With HSE06, we obtain for SiSF8 in R3 a calculated minimum direct band gap of 7.15 eV.
Calculations on Cu2AlRhO4 in P-3m1 with r2SCAN+U yield a calculated minimum direct band gap of 1.87 eV.
Calculations on BaRu3O6 in Cmcm with r²SCAN yield a calculated minimum direct band gap of 0.22 eV.
Calculations on LiW2O4IBr4 in P-1 with r2SCAN+rVV10 yield a calculated minimum direct band gap of 0.33 eV.
Calculations on RbSbTe4 in P-1 with HSE06 yield a calculated minimum direct band gap of 0.79 eV and a calculated fundamental gap including spin–orbit effects of 0.62 eV.
Calculations on In4PH4I5 in P-4 with r2SCAN+rVV10 yield a calculated minimum direct band gap of 2.29 eV.
With HSE06, we obtain for LiMgH3 in Pnma a calculated minimum direct band gap of 4.88 eV, a crystallographic density Dx of 1.23 g/cm³ and a formation energy ΔEcp relative to the most competing phases of 28 meV/atom.
With HSE06, we obtain for Cd(ClO4)2 in P-3m1 a calculated minimum direct band gap of 5.36 eV.
With HSE06, we obtain for YTaRu4Sn2 in P4/mmm a calculated minimum direct band gap of 0.45 eV.
With HSE06, we obtain for 3R-molybdenum disulfide a calculated minimum direct band gap of 2.19 eV.
With HSE06, we obtain for cubic indium nitride a calculated minimum direct band gap of 0.50 eV. When it is measured, the band gap is 0.61 eV (zincblende, direct).
With r2SCAN+rVV10, we obtain for MoN2H2 in P6_3/mmc a calculated minimum direct band gap of 2.17 eV.